Simulation summary

With r²SCAN, we obtain for a (100)-oriented tetragonal Cs2AgF4 surface (d_slab = 11.1 Å) a surface energy of 0.28 J/m².
With PET-OMat-S (machine-learned potential), we obtain for a (11-20)-oriented BaIrRhCu surface (R3m) (d_slab = 8.7 Å) a surface energy of 1.20 J/m².
With PBEsol, we obtain for a (11-20)-oriented BaMgAgGa surface (R3m) (d_slab = 7.0 Å) a surface energy of 0.71 J/m².
Calculations on the (100) surface of RuIr2Co (I4/mmm) (7.5 Å film) with MACE-MPA-0 (machine-learned potential) yield a surface energy of 2.69 J/m².
Calculations on a (110)-oriented Ba2SrZn surface (P4mm) (d_slab = 5.7 Å) with r²SCAN yield a surface energy of 0.37 J/m².
With HSE06, we obtain for the (11-20) surface of Ga4AlP3As2 (R3m) (7.8 Å film) a surface energy of 0.78 J/m².
Calculations on the (10-10) surface of IrRh2CoAl4 (R-3m) (4.8 Å film) with PBEsol (remark: doubtful: this method may have relaxed the cell to another structure than the given one) yield a surface energy of 2.55 J/m².
Calculations on a (110)-oriented Ba2LaAu surface (P4mm) (d_slab = 13.8 Å) with PBEsol yield a surface energy of 0.50 J/m².
With MACE-MPA-0 (machine-learned potential), we obtain for a (110)-oriented RuCuAl2 surface (Fm-3m) (d_slab = 6.3 Å) a surface energy of 1.41 J/m².
With HSE06, we obtain for the (100) surface of Ti2TaAl9 (C2/m) (13.7 Å film) (remark: doubtful: it includes the strain energy of another functional's geometry) a surface energy of 1.70 J/m².
With PBEsol, we obtain for a (110)-oriented BaCa2Mg surface (P4mm) (d_slab = 8.7 Å) a surface energy of 0.49 J/m².
With HSE06, we obtain for a (11-20)-oriented Mg2NiSi surface (P6_3/mmc) (d_slab = 8.2 Å) (remark: doubtful: it includes the strain energy of another functional's geometry) a surface energy of 1.13 J/m².
Calculations on a (11-20)-oriented PdAuIn surface (R-3m) (d_slab = 8.8 Å) with rev-vdW-DF2 (remark: doubtful: it includes the strain energy of another functional's geometry) yield a surface energy of 0.91 J/m².
With PBEsol, we obtain for the (110) surface of Ca2HgSn (Fm-3m) (10.7 Å film) a surface energy of 0.68 J/m².
With r²SCAN, we obtain for a (10-10)-oriented Y2Ir3Ga surface (P6_3/mmc) (d_slab = 9.5 Å) a surface energy of 2.01 J/m².
With SevenNet-l3i5 (machine-learned potential), we obtain for the (001) surface of Ta3Al (Cmcm) (9.3 Å film) a surface energy of 1.66 J/m².
Calculations on the (110) surface of Mn3Co2 (C2/m) (8.8 Å film) with PET-OMat-S (machine-learned potential) yield a surface energy of 2.79 J/m².
Calculations on a (10-11)-oriented Co5Te6 surface (R-3) (d_slab = 10.8 Å) with HSE06 (remark: doubtful: it includes the strain energy of another functional's geometry) yield a surface energy of 0.68 J/m².
Calculations on a (100)-oriented SnGeO4 surface (Pmmm) (d_slab = 7.6 Å) with SCAN (remark: doubtful: it includes the strain energy of another functional's geometry) yield a surface energy of 2.10 J/m².
With MS-PBEl, we obtain for a (110)-oriented Li2CdSb surface (Fm-3m) (d_slab = 4.7 Å) (remark: doubtful: it includes the strain energy of another functional's geometry) a surface energy of 0.43 J/m².
Calculations on a (001)-oriented TlFeBr4 surface (Pnna) (d_slab = 10.1 Å) with PBEsol (remark: not the ground state) yield a surface energy of 0.04 J/m².
With r²SCAN+SOC, we obtain for the (110) surface of ScPt2In (Fm-3m) (6.9 Å film) (remark: doubtful: it includes the strain energy of another functional's geometry) a surface energy of 1.17 J/m².
With PBEsol, we obtain for a (010)-oriented Hf2Se3 surface (P2_1/m) (d_slab = 11.0 Å) a surface energy of 0.89 J/m².
With r²SCAN, we obtain for the (100) surface of Sc2CoSi2 (P4/mbm) (6.1 Å film) a surface energy of 1.81 J/m².